| Formula | Symmetry | System | Theory | Energy released on O₂ uptake [eV per molecule] | First-step O₂ uptake by mass [%] |
|---|---|---|---|---|---|
| Nb₅AlSn₃ | P6₃/mcm, No. 193 | species: O2 | r2SCAN meta-GGA | 10.19 | 0.8 |